Computed values

Crystal; Space group; Theory; Enthalpy of formation [eV per atom]
LiEuBeF5; P3, trigonal; r2SCAN meta-GGA; -3.6